Computed values

PBEsol+SOC run on L12 VPd3, -1% (001) biaxial strain finished: calculated band gap = 0.00 eV
DFT-r2SCAN run on WSe3O12 [C2], under uniaxial strain of -2% in the [001] direction finished: calculated smallest direct gap = 0.556 eV